Computed values

We ran DFT (r2SCAN) on trigonal CuAcSO$_6$ [P312] and found that its min. optical phonon freq. at Γ (imag. as negative) is 110.1 cm^-1.
When AgTaO3 [R-3c] is calculated with hybrid DFT (HSE06) (remark: doubtful: two programs disagree under PBEsol), the min. optical phonon freq. at Γ (imag. as negative) is -38.75 cm^-1.